Calculations on the (11-1) surface of V2O3(SeO4)2 (C2/c) with HSE06, as a correction to r²SCAN yield an electron affinity by HSE06 of 6.33 eV and an ionisation energy by HSE06 of 10.06 eV.
With HSE06, as a correction to r²SCAN, we obtain for a (010)-oriented beta-lithium gallate surface an electron affinity by HSE06 of 2.85 eV and an ionisation energy by HSE06 at the most stable face of 7.94 eV.
With HSE06, as a correction to r²SCAN, we obtain for a (102)-oriented CaCuSeF surface (P4/nmm, No. 129) an electron affinity by HSE06 of 2.12 eV and an ionisation energy by HSE06 at the most stable face of 4.64 eV.
With HSE06, as a correction to r²SCAN, we obtain for a (110)-oriented Y₃Si₆N₁₁ surface (P4bm, No. 100) (remark: a learned potential puts a cut that couldn't be used 0.46 J/m² lower) an electron affinity by HSE06 of -0.03 eV and an ionisation energy by HSE06 at the most stable face of 4.31 eV.